Relaxed structures from a DFT study of Bi on Ge's site next to P on Ge's site in Ge (Fd-3m)

They can include metastable forms and reference structures, such as a clean host or a free molecule. Learned potentials proposed many of the starting structures, and made any amorphous part.

A periodic cell (BiGe214P), relaxed in HSE06:
216
Lattice="-16.9712 0.0001 0 -0.0001 16.9732 0 0 0 -16.9735" pbc="T T T"
Ge -16.264 0.714 -16.272
Ge -10.606 0.709 -16.267
Ge -4.951 0.708 -16.268
Ge -13.434 3.536 -16.268
Ge -7.78 3.535 -16.262
Ge -2.125 3.546 -16.254
Ge -16.259 6.353 -16.281
Ge -10.607 6.364 -16.268
Ge -4.946 6.369 -16.262
Ge -13.423 9.194 -16.278
Ge -7.769 9.19 -16.254
Ge -2.118 9.197 -16.266
Ge -16.257 12.03 -16.285
Ge -10.6 12.023 -16.272
Ge -4.962 12.027 -16.281
Ge -13.432 14.855 -16.27
Ge -7.779 14.853 -16.268
Ge -2.121 14.864 -16.278
Ge -12.017 2.126 -14.854
Ge -6.361 2.12 -14.853
Ge -0.707 2.123 -14.852
Ge -14.847 4.95 -14.854
Ge -9.194 4.954 -14.853
Ge -12.017 7.78 -14.855
Ge -0.681 7.782 -14.872
Ge -14.818 10.633 -14.884
Ge -9.191 10.608 -14.852
Ge -3.533 10.635 -14.872
Ge -12.009 13.444 -14.859
Ge -6.365 13.439 -14.854
Ge -0.683 13.469 -14.884
Ge -14.843 16.279 -14.859
Ge -9.189 16.27 -14.854
Ge -3.535 16.27 -14.855
Ge -3.536 4.971 -14.83
Ge -6.344 7.78 -14.83
Ge -16.196 9.186 -13.506
Ge -2.129 12.091 -13.506
Ge -13.43 0.714 -13.438
Ge -7.779 0.71 -13.436
Ge -2.122 0.71 -13.438
Ge -16.262 3.536 -13.44
Ge -10.604 3.535 -13.436
Ge -4.956 3.536 -13.434
Ge -13.42 6.353 -13.442
Ge -7.779 6.359 -13.434
Ge -2.089 6.389 -13.426
Ge -10.604 9.193 -13.438
Ge -4.926 9.226 -13.426
Ge -13.417 12.03 -13.445
Ge -7.779 12.025 -13.44
Ge -16.257 14.871 -13.445
Ge -10.6 14.857 -13.438
Ge -4.962 14.867 -13.442
Ge -14.85 2.123 -12.023
Ge -9.207 2.107 -12.023
Ge -3.538 2.122 -12.023
Ge -12.017 4.944 -12.02
Ge -6.411 4.904 -12.021
Ge -0.709 4.939 -12.021
Ge -3.577 7.738 -11.998
Ge -14.83 7.782 -12.05
Ge -9.192 7.777 -12.023
Ge -12.016 10.609 -12.024
Ge -6.376 10.606 -12.021
Ge -9.191 13.437 -12.023
Ge -14.818 13.469 -12.047
Ge -3.533 13.457 -12.05
Ge -12.016 16.271 -12.025
Ge -6.371 16.27 -12.02
Ge -0.707 16.271 -12.024
Bi -0.937 10.379 -11.793
Ge -16.264 0.71 -10.608
Ge -10.612 0.702 -10.605
Ge -4.951 0.707 -10.607
Ge -13.448 3.546 -10.605
Ge -7.808 3.507 -10.6
Ge -2.131 3.534 -10.599
Ge -5.004 6.311 -10.616
Ge -16.276 6.389 -10.641
Ge -10.608 6.364 -10.607
Ge -13.436 9.197 -10.612
Ge -7.781 9.185 -10.599
Ge -10.604 12.023 -10.608
Ge -4.926 12.011 -10.641
Ge -16.196 12.091 -10.601
Ge -7.769 14.839 -10.605
Ge -13.424 14.864 -10.609
Ge -2.118 14.851 -10.612
P -2.836 8.479 -9.894
Ge -12.027 2.126 -9.193
Ge -6.368 2.115 -9.189
Ge -0.708 2.122 -9.192
Ge -9.199 4.946 -9.189
Ge -14.871 4.971 -9.194
Ge -3.543 4.951 -9.186
Ge -0.732 7.738 -9.152
Ge -12.023 7.782 -9.196
Ge -6.364 7.772 -9.187
Ge -14.83 10.635 -9.197
Ge -9.192 10.608 -9.192
Ge -3.577 10.584 -9.153
Ge -12.018 13.44 -9.195
Ge -6.344 13.416 -9.194
Ge -0.681 13.457 -9.197
Ge -14.847 16.27 -9.195
Ge -9.188 16.26 -9.193
Ge -3.534 16.265 -9.196
Ge -13.434 0.708 -7.779
Ge -7.779 0.701 -7.776
Ge -2.123 0.707 -7.778
Ge -16.268 3.536 -7.774
Ge -10.613 3.536 -7.776
Ge -4.953 3.53 -7.777
Ge -13.44 6.369 -7.783
Ge -7.785 6.362 -7.777
Ge -16.276 9.226 -7.803
Ge -10.608 9.193 -7.778
Ge -13.42 12.027 -7.768
Ge -7.779 12.019 -7.774
Ge -2.089 12.011 -7.803
Ge -4.946 14.847 -7.783
Ge -16.26 14.867 -7.768
Ge -10.607 14.854 -7.779
Ge -2.114 6.311 -7.725
Ge -5.004 9.201 -7.725
Ge -14.849 2.12 -6.368
Ge -9.194 2.12 -6.364
Ge -3.54 2.115 -6.361
Ge -12.03 4.949 -6.364
Ge -6.366 4.949 -6.364
Ge -14.871 7.78 -6.386
Ge -9.199 7.775 -6.361
Ge -3.543 7.772 -6.366
Ge -12.017 10.605 -6.359
Ge -0.709 10.606 -6.353
Ge -14.848 13.44 -6.365
Ge -9.194 13.438 -6.368
Ge -3.536 13.416 -6.386
Ge -12.021 16.267 -6.366
Ge -6.366 16.257 -6.364
Ge -0.71 16.27 -6.359
Ge -0.709 4.904 -6.319
Ge -6.411 10.606 -6.319
Ge -10.607 0.707 -4.95
Ge -4.954 0.701 -4.95
Ge -16.268 6.359 -4.95
Ge -10.613 6.361 -4.95
Ge -13.448 9.19 -4.96
Ge -16.262 12.025 -4.95
Ge -4.956 12.019 -4.95
Ge -2.125 14.839 -4.96
Ge -13.434 14.853 -4.951
Ge -16.266 0.71 -4.95
Ge -13.44 3.535 -4.949
Ge -7.779 3.535 -4.95
Ge -2.13 3.507 -4.921
Ge -4.953 6.362 -4.945
Ge -7.808 9.185 -4.921
Ge -2.131 9.185 -4.948
Ge -10.604 12.021 -4.95
Ge -7.78 14.847 -4.949
Ge -12.021 2.122 -3.537
Ge -6.365 2.12 -3.535
Ge -0.707 2.107 -3.521
Ge -9.194 4.95 -3.535
Ge -3.54 4.946 -3.53
Ge -14.849 4.954 -3.535
Ge -12.027 7.779 -3.541
Ge -6.368 7.775 -3.53
Ge -0.708 7.777 -3.537
Ge -14.85 10.608 -3.538
Ge -9.208 10.608 -3.522
Ge -3.538 10.608 -3.537
Ge -12.018 13.439 -3.54
Ge -6.361 13.438 -3.535
Ge -0.707 13.437 -3.538
Ge -14.848 16.27 -3.54
Ge -9.192 16.266 -3.537
Ge -3.537 16.26 -3.541
Ge -13.435 0.709 -2.123
Ge -7.779 0.707 -2.121
Ge -2.125 0.702 -2.117
Ge -16.266 3.535 -2.125
Ge -10.607 3.536 -2.121
Ge -4.954 3.535 -2.116
Ge -13.434 6.364 -2.122
Ge -7.779 6.361 -2.116
Ge -2.123 6.363 -2.121
Ge -16.264 9.193 -2.125
Ge -10.612 9.19 -2.117
Ge -4.951 9.193 -2.121
Ge -13.43 12.023 -2.128
Ge -7.78 12.021 -2.125
Ge -2.122 12.023 -2.125
Ge -16.264 14.857 -2.128
Ge -10.606 14.852 -2.123
Ge -4.951 14.854 -2.122
Ge -14.848 2.126 -0.711
Ge -9.192 2.122 -0.707
Ge -3.536 2.126 -0.702
Ge -6.365 4.949 -0.699
Ge -0.71 4.944 -0.711
Ge -12.021 4.951 -0.708
Ge -14.847 7.78 -0.711
Ge -9.188 7.779 -0.702
Ge -3.534 7.782 -0.706
Ge -12.016 10.61 -0.712
Ge -6.371 10.605 -0.711
Ge -0.707 10.609 -0.712
Ge -14.843 13.444 -0.72
Ge -9.189 13.439 -0.711
Ge -3.535 13.44 -0.711
Ge -12.019 16.268 -0.71
Ge -6.364 16.267 -0.708
Ge -0.706 16.271 -0.712

A periodic cell (BiGe214P, charge +1, net moment 1 μB), relaxed in HSE06:
216
Lattice="-16.9712 0.0001 0 -0.0001 16.9732 0 0 0 -16.9735" pbc="T T T"
Ge -16.259 0.714 -16.261
Ge -10.599 0.71 -16.265
Ge -4.951 0.707 -16.269
Ge -13.428 3.528 -16.264
Ge -7.782 3.528 -16.265
Ge -2.124 3.532 -16.263
Ge -16.259 6.341 -16.26
Ge -4.973 6.344 -16.261
Ge -10.599 6.357 -16.264
Ge -13.412 9.188 -16.261
Ge -7.785 9.188 -16.261
Ge -10.604 12.025 -16.263
Ge -4.937 12.001 -16.289
Ge -2.1 14.838 -16.29
Ge -13.414 14.874 -16.261
Ge -7.779 14.852 -16.269
Ge -2.217 9.055 -16.128
Ge -16.125 12.119 -16.126
Ge -6.348 13.439 -14.868
Ge -3.538 16.249 -14.868
Ge -12.016 2.117 -14.848
Ge -6.363 2.12 -14.85
Ge -0.708 2.121 -14.849
Ge -14.841 4.937 -14.843
Ge -9.189 4.945 -14.848
Ge -3.536 4.947 -14.849
Ge -0.679 7.727 -14.8
Ge -12.008 7.77 -14.843
Ge -6.369 7.776 -14.848
Ge -14.798 10.579 -14.799
Ge -9.193 10.608 -14.849
Ge -3.558 10.605 -14.815
Ge -12.019 13.437 -14.849
Ge -0.705 13.46 -14.815
Ge -14.847 16.27 -14.848
Ge -9.191 16.264 -14.85
Ge -13.431 0.707 -13.433
Ge -7.779 0.707 -13.438
Ge -2.122 0.697 -13.446
Ge -16.262 3.528 -13.429
Ge -10.605 3.534 -13.435
Ge -4.951 3.534 -13.436
Ge -2.122 6.335 -13.407
Ge -13.432 6.36 -13.433
Ge -7.779 6.36 -13.433
Ge -16.259 9.188 -13.413
Ge -10.599 9.192 -13.429
Ge -4.973 9.189 -13.416
Ge -13.406 12.023 -13.407
Ge -7.769 12.023 -13.446
Ge -2.118 12.019 -13.426
Ge -4.948 14.849 -13.439
Ge -16.26 14.874 -13.416
Ge -10.606 14.852 -13.436
Ge -14.846 2.117 -12.017
Ge -9.192 2.12 -12.022
Ge -3.536 2.117 -12.029
Ge -12.018 4.947 -12.019
Ge -6.363 4.948 -12.021
Ge -0.703 4.93 -12.003
Ge -14.841 7.77 -12.009
Ge -9.189 7.775 -12.017
Ge -3.536 7.777 -12.02
Ge -12.001 10.604 -12.002
Ge -6.377 10.61 -12.011
Ge -0.706 10.606 -12.011
Ge -14.848 13.437 -12.02
Ge -9.189 13.437 -12.029
Ge -3.537 13.438 -12.021
Ge -12.02 16.264 -12.021
Ge -6.365 16.267 -12.027
Ge -0.709 16.278 -12.011
Ge -16.263 0.71 -10.6
Ge -10.608 0.708 -10.609
Ge -4.953 0.71 -10.614
Ge -13.434 3.534 -10.606
Ge -7.779 3.536 -10.609
Ge -2.125 3.527 -10.6
Ge -16.262 6.357 -10.6
Ge -10.605 6.363 -10.606
Ge -4.951 6.364 -10.607
Ge -13.428 9.192 -10.6
Ge -7.782 9.193 -10.6
Ge -2.124 9.19 -10.605
Ge -16.261 12.025 -10.605
Ge -10.598 12.026 -10.599
Ge -4.953 12.024 -10.608
Ge -13.435 14.852 -10.607
Ge -7.782 14.854 -10.614
Ge -2.123 14.854 -10.608
Ge -12.021 2.121 -9.193
Ge -6.365 2.124 -9.196
Ge -0.707 2.121 -9.194
Ge -14.846 4.945 -9.189
Ge -9.192 4.95 -9.193
Ge -3.536 4.956 -9.189
Ge -12.016 7.775 -9.189
Ge -6.363 7.778 -9.192
Ge -0.708 7.776 -9.193
Ge -14.847 10.608 -9.193
Ge -9.193 10.608 -9.194
Ge -3.54 10.608 -9.196
Ge -12.028 13.437 -9.189
Ge -6.371 13.44 -9.202
Ge -0.707 13.44 -9.196
Ge -14.848 16.264 -9.192
Ge -9.195 16.267 -9.196
Ge -3.539 16.272 -9.202
Ge -13.437 0.707 -7.779
Ge -7.783 0.711 -7.783
Ge -2.129 0.718 -7.79
Ge -16.263 3.528 -7.782
Ge -10.608 3.536 -7.78
Ge -4.953 3.542 -7.782
Ge -13.431 6.361 -7.779
Ge -7.779 6.366 -7.779
Ge -2.122 6.374 -7.77
Ge -16.259 9.188 -7.786
Ge -10.599 9.193 -7.783
Ge -4.951 9.196 -7.78
Ge -13.445 12.023 -7.77
Ge -7.79 12.03 -7.79
Ge -2.126 12.027 -7.789
Ge -16.267 14.852 -7.78
Ge -10.613 14.854 -7.782
Ge -4.962 14.864 -7.796
Ge -14.848 2.12 -6.363
Ge -9.195 2.124 -6.366
Ge -3.539 2.129 -6.371
Ge -12.02 4.949 -6.363
Ge -0.709 4.938 -6.377
Ge -6.365 4.955 -6.366
Ge -14.847 7.776 -6.369
Ge -9.191 7.778 -6.363
Ge -12.01 10.61 -6.377
Ge -6.387 10.606 -6.387
Ge -0.707 10.608 -6.384
Ge -9.201 13.44 -6.371
Ge -3.548 13.449 -6.391
Ge -12.026 16.267 -6.366
Ge -6.37 16.271 -6.37
Ge -0.706 16.288 -6.387
Ge -3.538 7.796 -6.348
Ge -14.867 13.439 -6.348
Ge -16.267 0.707 -4.951
Ge -10.613 0.71 -4.953
Ge -4.962 0.724 -4.963
Ge -13.435 3.534 -4.951
Ge -7.782 3.542 -4.953
Ge -2.123 3.536 -4.953
Ge -16.259 6.343 -4.973
Ge -10.606 6.364 -4.951
Ge -13.414 9.189 -4.973
Ge -7.779 9.196 -4.951
Ge -10.607 12.024 -4.953
Ge -4.998 12.057 -4.998
Ge -7.796 14.864 -4.963
Ge -2.156 14.899 -4.998
Ge -4.948 6.367 -4.948
Ge -2.1 9.217 -4.937
Ge -16.288 12.001 -4.937
Ge -13.438 14.849 -4.948
Ge -0.705 7.743 -3.559
Ge -14.814 10.605 -3.559
Ge -3.589 10.657 -3.589
Ge -0.757 13.49 -3.589
Ge -12.028 2.117 -3.536
Ge -6.371 2.129 -3.539
Ge -0.707 2.124 -3.539
Ge -14.848 4.947 -3.536
Ge -3.537 4.948 -3.537
Ge -9.189 4.956 -3.536
Ge -12.018 7.777 -3.536
Ge -6.348 7.796 -3.538
Ge -9.196 10.608 -3.539
Ge -12.02 13.438 -3.537
Ge -6.391 13.449 -3.548
Ge -14.867 16.249 -3.538
Ge -9.201 16.272 -3.539
Ge -3.548 16.292 -3.548
P -2.363 12.264 -2.363
Ge -16.125 9.054 -2.217
Ge -4.998 14.899 -2.156
Ge -13.445 0.697 -2.122
Ge -7.789 0.718 -2.129
Ge -2.126 0.716 -2.126
Ge -16.261 3.532 -2.124
Ge -10.598 3.527 -2.125
Ge -4.953 3.536 -2.123
Ge -13.406 6.335 -2.122
Ge -7.769 6.374 -2.122
Ge -2.118 6.354 -2.118
Ge -10.604 9.19 -2.124
Ge -4.937 9.217 -2.1
Ge -13.425 12.019 -2.117
Ge -7.788 12.027 -2.126
Ge -16.288 14.838 -2.1
Ge -10.607 14.854 -2.123
Bi -0.759 10.661 -0.76
Ge -3.589 13.49 -0.756
Ge -14.847 2.121 -0.707
Ge -9.193 2.121 -0.707
Ge -3.539 2.124 -0.707
Ge -12.001 4.93 -0.703
Ge -6.377 4.939 -0.709
Ge -0.706 4.939 -0.705
Ge -14.798 7.727 -0.678
Ge -3.558 7.743 -0.704
Ge -9.193 7.776 -0.707
Ge -12.01 10.606 -0.705
Ge -6.384 10.608 -0.707
Ge -9.196 13.441 -0.707
Ge -14.814 13.46 -0.704
Ge -12.01 16.278 -0.709
Ge -6.387 16.288 -0.705
Ge -0.708 16.285 -0.707

A periodic cell (BiGe214P, charge +2), relaxed in HSE06:
216
Lattice="-16.9712 0.0001 0 -0.0001 16.9732 0 0 0 -16.9735" pbc="T T T"
Ge -16.258 0.72 -16.26
Ge -10.6 0.716 -16.265
Ge -4.953 0.712 -16.268
Ge -13.432 3.534 -16.267
Ge -7.787 3.529 -16.265
Ge -2.126 3.531 -16.263
Ge -16.267 6.346 -16.269
Ge -4.984 6.334 -16.256
Ge -10.605 6.362 -16.267
Ge -13.416 9.197 -16.269
Ge -7.791 9.188 -16.26
Ge -10.602 12.028 -16.263
Ge -4.957 12.005 -16.282
Ge -13.405 14.886 -16.256
Ge -7.783 14.855 -16.268
Ge -2.103 14.859 -16.282
Ge -2.29 9.055 -16.128
Ge -16.125 12.192 -16.128
Ge -12.019 2.124 -14.85
Ge -6.368 2.122 -14.85
Ge -9.195 4.948 -14.85
Ge -3.54 4.943 -14.85
Ge -12.014 13.442 -14.85
Ge -6.358 13.448 -14.861
Ge -9.193 16.27 -14.85
Ge -3.546 16.26 -14.861
Ge -0.709 2.124 -14.849
Ge -14.845 4.945 -14.847
Ge -0.684 7.745 -14.818
Ge -12.016 7.775 -14.847
Ge -6.376 7.776 -14.848
Ge -14.816 10.585 -14.818
Ge -9.195 10.61 -14.849
Ge -3.586 10.629 -14.796
Ge -0.728 13.487 -14.796
Ge -14.846 16.278 -14.848
Ge -13.431 0.714 -13.433
Ge -7.78 0.709 -13.436
Ge -2.122 0.703 -13.444
Ge -16.265 3.534 -13.434
Ge -10.608 3.537 -13.436
Ge -4.955 3.533 -13.435
Ge -2.133 6.346 -13.418
Ge -13.434 6.364 -13.436
Ge -7.785 6.361 -13.433
Ge -16.267 9.197 -13.418
Ge -10.605 9.195 -13.434
Ge -4.984 9.184 -13.407
Ge -13.417 12.035 -13.418
Ge -7.774 12.024 -13.444
Ge -2.121 12.022 -13.415
Ge -16.254 14.886 -13.407
Ge -10.604 14.857 -13.435
Ge -4.952 14.853 -13.437
Ge -14.848 2.124 -12.02
Ge -9.194 2.123 -12.023
Ge -3.539 2.118 -12.027
Ge -12.02 4.95 -12.022
Ge -6.367 4.949 -12.022
Ge -0.706 4.939 -12.012
Ge -14.845 7.775 -12.017
Ge -9.195 7.778 -12.02
Ge -3.54 7.778 -12.016
Ge -12.01 10.607 -12.012
Ge -6.383 10.613 -12.007
Ge -0.708 10.609 -12.006
Ge -14.848 13.442 -12.016
Ge -9.189 13.441 -12.027
Ge -3.543 13.444 -12.016
Ge -12.02 16.269 -12.022
Ge -6.367 16.269 -12.023
Ge -0.712 16.284 -12.007
Ge -16.262 0.716 -10.602
Ge -10.607 0.71 -10.609
Ge -4.953 0.71 -10.611
Ge -13.434 3.537 -10.609
Ge -7.781 3.537 -10.609
Ge -2.126 3.53 -10.602
Ge -16.265 6.362 -10.607
Ge -10.608 6.364 -10.609
Ge -4.955 6.362 -10.606
Ge -13.432 9.195 -10.607
Ge -7.787 9.192 -10.602
Ge -2.126 9.191 -10.604
Ge -16.261 12.028 -10.604
Ge -10.601 12.028 -10.602
Ge -4.956 12.025 -10.607
Ge -13.433 14.857 -10.606
Ge -7.781 14.855 -10.611
Ge -2.124 14.857 -10.607
Ge -12.021 2.123 -9.195
Ge -6.367 2.124 -9.196
Ge -0.709 2.118 -9.19
Ge -14.848 4.948 -9.196
Ge -9.194 4.95 -9.195
Ge -3.539 4.954 -9.191
Ge -12.019 7.778 -9.196
Ge -6.368 7.778 -9.194
Ge -0.709 7.776 -9.196
Ge -14.847 10.61 -9.196
Ge -9.189 10.611 -9.19
Ge -3.541 10.609 -9.197
Ge -12.025 13.441 -9.191
Ge -6.369 13.441 -9.197
Ge -0.708 13.443 -9.197
Ge -14.848 16.27 -9.194
Ge -9.195 16.269 -9.196
Ge -3.539 16.271 -9.197
Ge -13.434 0.709 -7.781
Ge -7.783 0.712 -7.784
Ge -2.127 0.706 -7.778
Ge -16.262 3.529 -7.788
Ge -10.607 3.537 -7.782
Ge -4.953 3.538 -7.782
Ge -13.431 6.361 -7.786
Ge -7.78 6.364 -7.781
Ge -2.123 6.372 -7.775
Ge -16.258 9.188 -7.792
Ge -10.6 9.192 -7.788
Ge -4.953 9.196 -7.784
Ge -13.442 12.024 -7.775
Ge -7.777 12.029 -7.778
Ge -2.126 12.027 -7.792
Ge -16.266 14.855 -7.784
Ge -10.609 14.855 -7.782
Ge -4.961 14.862 -7.791
Ge -14.848 2.122 -6.369
Ge -9.195 2.124 -6.368
Ge -3.539 2.125 -6.37
Ge -12.02 4.949 -6.368
Ge -0.712 4.935 -6.384
Ge -6.367 4.951 -6.368
Ge -14.846 7.776 -6.377
Ge -9.193 7.778 -6.369
Ge -3.546 7.789 -6.359
Ge -12.005 10.614 -6.384
Ge -6.366 10.603 -6.367
Ge -0.706 10.608 -6.392
Ge -14.859 13.448 -6.359
Ge -9.196 13.441 -6.37
Ge -3.543 13.445 -6.388
Ge -12.021 16.269 -6.368
Ge -6.37 16.272 -6.371
Ge -0.702 16.268 -6.367
Ge -16.266 0.712 -4.954
Ge -10.609 0.71 -4.954
Ge -4.961 0.718 -4.961
Ge -13.433 3.534 -4.956
Ge -7.781 3.538 -4.954
Ge -2.124 3.534 -4.956
Ge -16.254 6.335 -4.985
Ge -10.604 6.362 -4.956
Ge -4.952 6.364 -4.952
Ge -13.405 9.184 -4.985
Ge -7.783 9.196 -4.954
Ge -2.103 9.209 -4.958
Ge -16.28 12.005 -4.958
Ge -10.605 12.025 -4.956
Ge -4.968 12.056 -4.969
Ge -13.435 14.853 -4.952
Ge -7.79 14.862 -4.961
Ge -2.155 14.869 -4.969
Ge -0.727 7.724 -3.586
Ge -14.794 10.629 -3.586
Ge -3.555 10.627 -3.556
Ge -0.726 13.457 -3.556
Ge -12.025 2.119 -3.54
Ge -6.369 2.125 -3.54
Ge -0.708 2.125 -3.542
Ge -14.848 4.943 -3.541
Ge -3.543 4.944 -3.543
Ge -9.189 4.954 -3.54
Ge -12.014 7.778 -3.541
Ge -6.358 7.789 -3.547
Ge -9.196 10.609 -3.542
Ge -12.014 13.444 -3.543
Ge -6.387 13.445 -3.544
Ge -14.859 16.26 -3.547
Ge -9.196 16.271 -3.54
Ge -3.543 16.289 -3.544
Ge -16.125 9.055 -2.291
P -2.219 12.121 -2.22
Ge -4.968 14.869 -2.155
Ge -13.442 0.703 -2.123
Ge -7.777 0.706 -2.128
Ge -2.126 0.72 -2.126
Ge -16.261 3.531 -2.127
Ge -10.601 3.53 -2.127
Ge -4.955 3.534 -2.124
Ge -13.417 6.346 -2.134
Ge -2.121 6.343 -2.121
Ge -7.774 6.372 -2.123
Ge -10.602 9.191 -2.127
Ge -4.957 9.209 -2.104
Ge -13.413 12.022 -2.121
Ge -7.791 12.027 -2.126
Ge -16.28 14.859 -2.104
Ge -10.605 14.857 -2.124
Ge -14.847 2.124 -0.709
Ge -9.189 2.118 -0.71
Ge -3.541 2.125 -0.708
Ge -12.01 4.94 -0.706
Ge -6.383 4.935 -0.712
Ge -0.708 4.934 -0.708
Ge -14.816 7.745 -0.684
Ge -3.586 7.724 -0.728
Ge -9.195 7.776 -0.709
Ge -12.005 10.609 -0.708
Ge -6.391 10.608 -0.707
Bi -0.696 10.597 -0.697
Ge -9.196 13.443 -0.708
Ge -14.794 13.487 -0.728
Ge -3.556 13.457 -0.726
Ge -12.005 16.285 -0.712
Ge -6.367 16.268 -0.702
Ge -0.706 16.293 -0.707
